amorphous 1:2:1 indium-gallium-zinc oxide, O atom (neighbours Ga at 1.87 Å (which has 4 O), Ga at 2.07 Å (5 O), Zn at 2.20 Å (5 O), In at 2.21 Å (5 O); 3.01 Å from the defect) at interstitial H (charge -1; as H on metal; nearest metals Zn at 1.6 Å, In at 2.2 Å, Ga at 2.2 Å, Ga at 3.3 Å and Zn at 3.6 Å)
functional: LAK on r2SCAN geometries
remark: such values missed their lab check; a learned potential made the glass; usually not the lowest form at this charge; includes a lasting rearrangement of the glass
C_Q(¹⁷O): 3.25 MHz
η (EFG): 0.83